{"compound": "zinc-blende SiGe", "method": "GFN1-xTB (tight binding)", "energy of mixing from Ge and Si in the Fd-3m structure [meV/atom]": -50.89}